DFT results

Compound & Space group & System & Theory & Result & measured \\
\hline
La2SSe2 & P-6m2 & - & PBE+D4 & hole effective mass (harmonic mean over directions) 0.365 m0; G$_{VRH}$ 9.92 GPa; Young's modulus E in the Hill approximation 27.95 GPa; elastic tensor component C$_{11}$ 75.47 GPa; elastic tensor component C$_{12}$ 69.01 GPa & - \\
pyrargyrite (Ag$_3$SbS$_3$) & - & under biaxial strain of -0.8% in the (0001) plane & DFT (PBEsol) & hole effective mass (harmonic mean over directions) 0.422 m0; ΔE vs. the undeformed cell 0.210 meV atom⁻¹; direction-averaged in-plane stress σ$_{ip}$ (positive for tension) -0.188 GPa & - \\
ZnGeN2 & R3m & - & HSE06 hybrid DFT & theoretical band gap 0.33 eV & ZnGeN2 (Pna21): band gap 3.4 eV (vapor-liquid-solid grown, photoluminescence) \\
α-Zn$_3$P$_2$ & P4$_2$/nmc & uniaxial [110] strain of -2% & DFT (PBE) & a-axis lattice constant 8.072 Å; unit-cell parameter c 11.50 Å; density 4.576 g/cc; nearest-neighbor distance averaged over all atoms 2.364 Å; minimum distance from Zn to its nearest neighbors 2.335 Å; maximum first-shell Zn–neighbour separation r$_{max}$ 2.617 Å & unstrained Zn3P2 (P42/nmc): density 4.55 g/cm³ (288 to 298 K); unstrained Zn3P2 (tetragonal, P42/nmc): a = 8.097, c = 11.45 Å \\